First-principles data

monoclinic HfO2 (space group C2/m), +1.6% biaxial strain in the (100) plane by r²SCAN (remark: doubtful) => harmonic average of the effective mass of holes over crystal directions 4.378 m_0, strain energy per atom 6.328 meV atom⁻¹
Mg2CdZnTe4 (space group Pm) by LDA => harmonic average of the effective mass of holes over crystal directions 0.227 m_0
Pb2ZrGeN4 (space group Cm), -3% biaxial strain in the (100) plane by GGA-PBEsol => harmonic average of the effective mass of holes over crystal directions 0.673 m_0, strain energy per atom 14.23 meV atom⁻¹, average in-plane normal stress (+ tensile, − compressive) -4.613 GPa
YGa3Al4N8 (space group Pm) by GGA-PBE => harmonic average of the effective mass of holes over crystal directions 2.598 m_0
Zr3HfO8 (space group P-43m) by r²SCAN (remark: doubtful) => harmonic average of the effective mass of holes over crystal directions 2.617 m_0
monoclinic MgZnW2O8 (space group P2), +1% uniaxial strain along [001] by GGA-PBEsol (remark: doubtful) => harmonic average of the effective mass of holes over crystal directions 2.304 m_0
monoclinic Sc2BiFeO6 (space group Cm) by LAK (remark: doubtful) => harmonic average of the effective mass of holes over crystal directions 1.388 m_0
rhombohedral HfZr4O10 (space group R-3m), at 15 GPa by r2SCAN+D3(BJ)-ATM => harmonic average of the effective mass of holes over crystal directions 0.711 m_0
monoclinic Ge8SSe4Te3 (space group Pm), +1.5% uniaxial strain along [010] by r²SCAN => harmonic average of the effective mass of holes over crystal directions 0.268 m_0
monoclinic Sn2Ge2SSe3 (space group Pm), +0.75% shear strain between [001] and [100] by rVV10 => harmonic average of the effective mass of holes over crystal directions 0.706 m_0, strain energy per atom 0.064 meV atom⁻¹, shear component of the stress tensor 0.103 GPa
Cd2SeS (space group P-4m2), +1% uniaxial strain along [100] by GGA-PBE => harmonic average of the effective mass of holes over crystal directions 0.222 m_0
rhombohedral Ti2Pt2GeSi (space group R3m) by PW91 => harmonic average of the effective mass of holes over crystal directions 0.694 m_0